First-principles data

We ran PBE on Nb substituting for W in TaW2Mo2N5 [P-6m2] (1 in 8) and found that its DOS near E_F (about ±0.4 eV) is 0.491 states/eV per atom. We ran rigid-ion Morse (force field) on SnTiSr2O6 [P4/mmm, #123] and found that its volume is 12.8 Å³/atom. When IrCo [P4/nmm, #129] is calculated with SevenNet-l3i5 (machine-learned potential), the elastic constant C44 is 179.9 GPa and the ν_H is 0.284. When AlBCO [P3m1, #156] is calculated with rev-vdW-DF2 (remark: doubtful), the hole effective mass m_h* harmonically averaged over directions is 0.589 m_0.